First-principles data

PBEsol predicts that Pb substituting for Ti (site 3 of 3) in Hf2Zr2Ti3N7 in R3m (16.7% Pb) has a density of electronic states g(E) within roughly 0.4 eV on either side of the Fermi level of 0.315 states/eV per atom.

HISS gives a Zr-for-Ti substitution (Zr(Ti)) in TiAuAl2 in P4/mmm, no. 123 (25% Zr doping) a density of electronic states g(E) within roughly 0.4 eV on either side of the Fermi level of 0.337 states/eV per atom.